Computed values

1. NaTaO2 (P63/mmc): HSE06 theoretical band-gap energy 2.35 eV
2. RaAcGaO4 (I4mm): GW (G0W0@r2SCAN) theoretical band-gap energy 4.83 eV
3. AuThN (R-3m): HSE06 theoretical band-gap energy 0.27 eV
4. MgHfN2 (R-3m): TASK theoretical band-gap energy 2.06 eV